Calculated properties

Crystal  Symmetry  System  Functional  Remark  Result
HZO  Pc  ε_biax = -1.6% in the (001) plane  PET-OMAD-S (machine-learned potential)  -  volume per atom 10.8 Å³/atom
Hf2PdPtGeSi  Pmm2  -  GW (G0W0@PBE)  -  calculated direct band gap 1.196 eV
Sc2InBN4  Cmmm  -  GGA-PBE  without LO-TO splitting  top zone-centre optical mode 682 cm-1
GeSiO4  Cmmm  under uniaxial strain of +1% in the [001] direction  GGA-PBEsol  without LO-TO splitting  top zone-centre optical mode 876 cm-1